Computed values

r2SCAN+rVV10 gives F6 Ni1 Pt1(01-12) (R-3) a surface energy of 0.7 J/m².

r2SCAN gives the (10-1) surface of Bi3RuNb12O36 (P1) (remark: may be polar) a surface energy of 0.9 J/m².

r2SCAN predicts that Ni4 O9 Ta2(10-12) (P-3c1) has a surface energy of 1.2 J/m².

r2SCAN gives Cu4 Mn1 Te4(0001) (P-3m1) a surface energy of 0.0 J/m².

When TiO2 (anatase, I41/amd) is measured, the mean surface energy is 0.74 J/m² (anhydrous surface). r2SCAN+rVV10 gives a (213)-oriented surface of anatase (TiO2) a surface energy of 1.1 J/m².

r2SCAN gives the (121) surface of MgZnSn2As4 (I-4) a surface energy of 0.7 J/m².

r2SCAN+rVV10 gives the (101) surface of BaGe2P2 (P42mc) (remark: may be polar) a surface energy of 0.8 J/m².

r2SCAN predicts that Si3 Ta4 V1(411) (I4/mcm) has a surface energy of 2.6 J/m².

r2SCAN+rVV10 predicts that fcc La(111) has a surface energy of 0.9 J/m².

r2SCAN gives the (110) surface of SnTaNbO6 (Cc) a surface energy of 0.8 J/m².

r2SCAN gives Ca2 Mg7(01-12) (R-3m) a surface energy of 0.7 J/m².

r2SCAN+rVV10 predicts that defect chalcopyrite CdGa2Se4(101) has a surface energy of 0.6 J/m².